Computed values

Within r²SCAN+rVV10, C2H10F7N2Ta [C2/c] is found to have a hole effective mass at 9° from [101] of 7.1 m_e, a hole effective mass along [010] of 16 m_e and a hole effective mass at 19° from [10−1] of 23 m_e.
Within r²SCAN+rVV10, Na2ErScTe4 [P2/m] is found to have a hole effective mass along the a axis of 0.32 m_e, a hole effective mass along [010] of 0.36 m_e and an out-of-plane hole effective mass (⊥ ab) of 2.8 m_e.
Within r²SCAN, Ca2CmSbO6 [Pc] is found to have a m* of holes at 16° from the c-axis of 11 m_e, an effective hole mass along a direction tilted 16° from the normal to the b–c plane of 11 m_e and a hole effective mass along [010] of 12 m_e.
Pr3GeO5(PO4) [P2_1/c] was studied in r²SCAN, where its hole effective mass at 12° from [10−1] equals 7.2 m_e, its hole effective mass at 8° from [101] equals 9.1 m_e and its hole effective mass along [010] equals 18 m_e.